r²SCAN+rVV10//rev-vdW-DF2 predicts that the reaction Ni(CH2CHCH2)(Cp)* → Ni(CH2CCH2)(Cp)* + H* on Ni-terminated δ-Ni2Si(100) (axes b < a < c) precovered with 4.8 I per nm² (1.05 nm² cell) (remark: the same calculation in rev-vdW-DF2 missed its lab check on clean surfaces' barriers; the barrier may be too high, as the path starts above the reactants' lowest state; the layer rearranges into a higher form than its reference, and a lower one may exist; a lower path may have been missed) has an Ea from the adsorbed reactant of 1.17 eV.
r²SCAN ΔSCF on HSE06 geometries predicts that a Si atom (bonded to 1 O at 1.69 Å and 3 Si at 2.35 to 2.36 Å; 1.8 Å from the defect's centre; 0.7 Å into the Si from the interface) at a regular Si-Si bond with added H (charge -1; 0.3 Å into the amorphous SiO2 from the interface) in a stack of SiO₂ layer on the (001) surface of silicon (remark: atoms' shifts narrowly missed their lab check; one small model of the interface; the passivant doesn't stay bonded at the defect; the frozen core made Si's shifts 12% too large in test molecules) has a Si 2p CLS vs. the average BE inside defect-free Si of 0.61 eV.
optB88-vdW//rev-vdW-DF2 gives the reaction Mo((CH3)3CN)2(N(CH3)2)2* → Mo((CH3)3CN)(N(CH3)2)2* + (CH3)3CN* on Si-terminated tetragonal MoSi2(112) precovered with 4.8 CH3 per nm² (slab area 1.65 × 10⁻¹⁴ cm² per cell) (remark: the same calculation in rev-vdW-DF2 missed its lab check on clean surfaces' barriers; the surface itself rearranges; the layer rearranges into a higher form than its reference, and a lower one may exist; getting through the layer probably has a higher barrier; no saddle, and the path may rise further) an energy barrier of the proposed pathway from the adsorbed reactant of 3.24 eV and a maximum energy along the proposed reaction path, relative to the gas-phase reactant of 2.38 eV.
PBE0-D3(BJ)/SMD//B3LYP-D4 predicts that the aqueous cleavage of the Ge-Si bond of GeH(OH)2-SiH3 (a cluster model of SiGe) by water (helped by H3PO4) (3 further explicit waters, etchant at 1 mol/L, direct path with no adduct) (remark: this method missed its lab check; the change with temperature is unreliable; ωB97M-V's barriers for Ge and SiGe are far above those from measured etch rates) has a log10 of the per-bond transition state theory rate in s⁻¹ at 80 °C in 1 M etchant of -11.3 and a log10 of the per-bond transition state theory rate in s⁻¹ at 160 °C in 1 M etchant of -8.8.
BEEF-vdW + harmonic transition-state theory on rescaled rev-vdW-DF2 geometries and vibrations gives oxygen in-diffusion at the Si/Ti-terminated C54-TiSi₂(131) surface (axes a < b < c, the most weakly bound atom of an adsorbed layer of 5.4 O atoms/nm² (4 per cell), with the others left on the surface, from its most stable site on the surface to that up to 2.15 Å deep) (remark: not checked against measurements; a lower route may have been missed; the saddle leads to a state with another adatom moved) a log10 of the rate coefficient in 1/s at 200 °C of -7.2, a log10 of the rate coefficient in 1/s at 300 °C of -3.7 and a log10 of the rate coefficient in 1/s at 400 °C of -1.2.
PBEsol on HSE06 geometries gives a defect pair of a phosphorus atom occupying a silicon lattice site and a phosphorus atom occupying a carbon lattice site in 4H-SiC (4H polytype, charge +1, spin 1/2, on the hexagonal site of C and the quasi-cubic site of Si, about Cs symmetry, nucleus: Si with 4 C at 1.88 to 1.90 Å, 2.78 Å from the atom with the most spin) (remark: this charge is never the stable one) a Voronoi atomic spin population ρ of 0.041 electrons.
HSE06 gives Mo on In's site next to interstitial O in bixbyite In2O3 (Ia-3) (charge 0, spin 1/2, on the In site with 6 O at a mean 2.19 Å, about C1 symmetry, nucleus: Mo with 7 O at 1.80 to 2.38 Å, part of the defect and with the most spin) a Voronoi atomic spin population ρ of 0.832 electrons, a s contribution to the site's PAW-sphere spin magnetisation of 0.003 electrons, an integrated d spin density inside the atomic PAW sphere of 0.772 electrons and a f-projected spin magnetization within the atom's PAW sphere of 0.001 electrons.
ωB97M-V/SMD//B3LYP-D4 predicts that the Si-O bond-breaking step in wet etching of Zr silicate by aqueous HF plus H₃O⁺ (cluster model SiF₃-OZr(OH)₃) (explicit solvation by 3 extra waters, 1 molar etchant in preassociated form, associative channel) (remark: this method missed its lab check; includes the metal's uptake of water; the metal may hold too few waters; forms with a further bridge, which can be much lower, were left out) has a Gibbs free energy of the reactant complex relative to the separated reactants at 25 °C of -69.6 kJ mol⁻¹, a G_rel of the Si–F bond-forming, H-transfer transition state TS1 (25 °C, zero at separated reactants) of -57.7 kJ mol⁻¹, a Gibbs energy change from the separated reactants to the first intermediate (adduct) at 25 °C of -88.4 kJ mol⁻¹, a TS2 free energy referenced to the free reactants (H-transfer step, T = 25 °C) of -57.7 kJ mol⁻¹, a relative Gibbs energy of the adduct INT2 (25 °C, separated reactants as zero) of -70.6 kJ mol⁻¹ and a Gibbs energy ΔG of transition state 3 (silicon–oxygen bond formation) at 25 °C with respect to the reactants at infinite separation of -59.3 kJ mol⁻¹.
rev-vdW-DF2 gives SiH3SiH2 adsorbed on Si-terminated IrSi(011) (axes b < a < c) precovered with 7.6 Si per nm² (1.57 nm² cell) (remark: this method missed its lab check on clean surfaces; an adsorbate has partly split) an E_ads − E_ads(clean surface), positive if weaker of 1.17 eV.
PBE0-D3(BJ)/SMD//B3LYP-D4 gives Al-N bond breaking by HF(aq) in AlN modeled as an Al(NH₂)₂(NH₃)-NHAl(NH₂)₂(NH₃) cluster (microsolvated by 3 extra waters, 1 mol/L etchant, metal binds the entering ligand first) (remark: this method missed its lab check; the change with temperature is unreliable; the metal has fewer neighbors than in many solids, so may react far more easily than its film; the metal may hold too few waters; ωB97M-V's barriers on metals are below measured ones; forms with a further bridge, which can be much lower, were left out) a log10 of the per-bond transition state theory rate in s⁻¹ at 80 °C in 1 M etchant of 5.4.
TASK predicts that missing N atom near the interface of a Si₃N₄ film on GaN(1-100) (distance to interface 2 = 5.2 Å, in a-Si₃N₄, Si coordination number 3) (remark: one site in one model; a metastable level in HSE06; its rebonding leaves an atom further out short of a bond; the same calculation in HSE06 missed its lab check) has a defect transition level (+3/+2) above EV of GaN of 2.47 eV and a defect transition level (+2/+1) above EV of GaN of 1.93 eV.
r²SCAN on HSE06 geometries gives a defect pair of a silicon atom occupying a hafnium lattice site and a silicon atom occupying a hafnium lattice site in monoclinic HfO₂ (P2₁/c, No. 14) (charge -1, spin 1/2, about C1 symmetry, nucleus: Hf with 7 O at 2.04 to 2.23 Å, 3.46 Å from the atom with the most spin) (remark: this charge is never the stable one) a Voronoi atomic spin population ρ of 0.008 electrons.